Mo vacancy in a stack of amorphous Al2O3 between Mo(110) electrodes with 6.2 more O per nm², interface 1, electrode-side interfacial plane, coordination 6 Mo + 3 O, 8.9×10^13 cm^-2 | r2SCAN (remark: one site in one model) | shortest distance d(O–Mo) across the vacancy site: 2.06 Å